First-principles data

| Crystal | Symmetry | Case | Functional | Remark | Result | lab value |
|---|---|---|---|---|---|---|
| rhombohedral KYCl2Br2 | R3m, No. 160 | - | DFT-r2SCAN | - | enthalpy of formation -2.3 eV atom⁻¹ | - |
| triclinic GaSeS | P-1, No. 2 | - | r2SCAN+D3(BJ) | - | enthalpy of formation -0.6 eV atom⁻¹ | - |
| hcp Co | P63/mmc | - | DFT-PBEsol | doubtful | mean magnitude of the group velocity on the Fermi surface 3.460 10⁵ m/s | - |
| trigonal carborundum (SiC) | P3m1, No. 156 | (11-20)-plane biaxial strain: -1% | DFT-HSE06 | - | computed minimum direct band gap 3.830 eV; directional harmonic mean hole mass ⟨1/mh*⟩⁻¹ 0.542 m_0 | unstrained SiC (alpha, wurtzite, P63mc): hole mass 1 m_e (300 K); unstrained SiC (cubic, F-43m): smallest direct gap 6.0 eV (300 K) |